Computed values

| Crystal | Space group | Method | Remark | Energy relative to the I4/m phase [meV/atom] |
|---|---|---|---|---|
| Ba2NbO6Tl | C2/m | rev-vdW-DF2 | doubtful: it includes the strain energy of another functional's geometry | 0.070 |